DFT results

Formula; Symmetry; Theory; Result; expt.
Y4Sc3GaN8 (yttrium scandium gallium nitride); P2/m, #10; PET-OMat-S (machine-learned potential); "shear modulus (Hill average) 101.3 GPa; Young's modulus (Hill average) 252.1 GPa; Poisson's ratio (Hill average) 0.244; longitudinal speed of sound in a polycrystal 7.453 km/s; transverse speed of sound in a polycrystal 4.338 km/s; elastic Debye temperature 610.0 K"; -
Cd5S3SeTe; Imm2, #44; MACE-MPA-0 (machine-learned potential); "shear modulus (Hill average) 13.73 GPa; Young's modulus (Hill average) 37.35 GPa"; -
1T-HfSe2; P-3m1, #164; PBE+D3(BJ); "shear modulus (Hill average) 27.12 GPa; Young's modulus (Hill average) 65.26 GPa; elastic constant C11 120.7 GPa; elastic constant C12 23.39 GPa; elastic constant C13 8.84 GPa"; -
rock-salt InN; Fm-3m; DFT-r2SCAN; "shear modulus (Hill average) 109.8 GPa; Young's modulus (Hill average) 275.7 GPa; elastic constant C11 297.0 GPa; elastic constant C12 133.6 GPa; elastic constant C44 133.8 GPa"; -
Ca3GeAs; Pm-3m, #221; SevenNet-0 (machine-learned potential); "shear modulus (Hill average) 15.23 GPa; Young's modulus (Hill average) 39.34 GPa; elastic constant C11 77.60 GPa; elastic constant C12 8.27 GPa; elastic constant C44 8.13 GPa; Poisson's ratio (Hill average) 0.291"; -
Mg4ZrTiO8 (magnesium zirconium titanium oxide); C2/m, #12; MACE-MPA-0+D3(BJ) (machine-learned potential); "shear modulus (Hill average) 72.05 GPa; Young's modulus (Hill average) 187.5 GPa; Poisson's ratio (Hill average) 0.301; longitudinal speed of sound in a polycrystal 8.169 km/s; transverse speed of sound in a polycrystal 4.356 km/s; elastic Debye temperature 644.1 K"; -
B3 ZnO; -; DFT-r2SCAN; "shear modulus (Hill average) 43.24 GPa; Young's modulus (Hill average) 118.5 GPa; elastic constant C11 180.0 GPa; elastic constant C12 138.8 GPa; elastic constant C44 70.66 GPa"; ZnO (P63mc): shear modulus 44.2 GPa, Young's modulus 125 GPa (polycrystal, 298 K)
Cs2Sc2SO3; R-3m, #166; DFT (LDA); "shear modulus (Hill average) 12.04 GPa; Young's modulus (Hill average) 33.69 GPa; elastic constant C11 82.21 GPa; elastic constant C12 43.50 GPa; elastic constant C13 42.41 GPa"; -
Ba2InTaO6 (barium indium tantalum oxide); P4/mmm, #123; PET-MAD-S 1.6 (machine-learned potential); "shear modulus (Hill average) 86.94 GPa; Young's modulus (Hill average) 217.3 GPa; elastic constant C11 303.9 GPa; elastic constant C12 91.00 GPa; elastic constant C13 75.05 GPa; elastic constant C33 229.2 GPa"; -
Y-Pt-Ga-Al compound Y2Pt8GaAl; Cmmm, #65; PET-OMat-S (machine-learned potential); "shear modulus (Hill average) 51.64 GPa; Young's modulus (Hill average) 140.0 GPa"; -
AgPO3; Fd-3m, #227; PET-MAD-S 1.6+D3(BJ) (machine-learned potential); "shear modulus (Hill average) 100.7 GPa; Young's modulus (Hill average) 263.1 GPa; elastic constant C11 329.5 GPa; elastic constant C12 175.0 GPa; elastic constant C44 120.2 GPa; Poisson's ratio (Hill average) 0.306"; -
GaAl2SbAs2; P3m1, #156; DFT-PBE; "shear modulus (Hill average) 33.65 GPa; Young's modulus (Hill average) 84.27 GPa; elastic constant C11 105.0 GPa; elastic constant C12 34.80 GPa; elastic constant C13 28.12 GPa; elastic constant C33 117.6 GPa"; -
tetragonal TlSe; I4/mcm; DFT (LDA); "shear modulus (Hill average) 17.20 GPa; Young's modulus (Hill average) 44.30 GPa; elastic constant C11 51.25 GPa; elastic constant C12 18.19 GPa; elastic constant C13 25.62 GPa; elastic constant C33 83.08 GPa"; -
MgSnC2N4; C2/m; PET-OMAD-S (machine-learned potential); "shear modulus (Hill average) 28.36 GPa; Young's modulus (Hill average) 75.99 GPa"; -
CaI2 (calcium iodide); Pnnm, #58; DFT-PBEsol; "shear modulus (Hill average) 8.55 GPa; Young's modulus (Hill average) 22.25 GPa; Poisson's ratio (Hill average) 0.301; longitudinal speed of sound in a polycrystal 2.711 km/s; transverse speed of sound in a polycrystal 1.446 km/s"; -
ordered Si0.5Ge0.5; R-3m, #166; DFT-PBE; "shear modulus (Hill average) 54.98 GPa; Young's modulus (Hill average) 132.3 GPa; elastic constant C11 154.7 GPa; elastic constant C12 38.47 GPa; elastic constant C13 29.63 GPa"; -